We ran r²SCAN+rVV10 on the reaction Nb-O + H2S → Nb-SH + H-O of one molecule with one Nb-O bond in amorphous Nb2O5 network (at a single Nb–O bond (length 1.83 Å) picked for a low-lying product, the Nb attacked having 5 O bonded and the O leaving having 2 Nb, angled 109° to the bond, TS) (remark: a learned potential made the glass; the attacked bond doesn't fully break) and found that its net atomic charge on the attacked Nb (Bader) is 2.73 e, its AIM charge on the departing oxygen atom is -1.16 e, its QTAIM charge of the molecule's S atom is -0.31 e and its Bader charge on the transferred H atom is 0.37 e.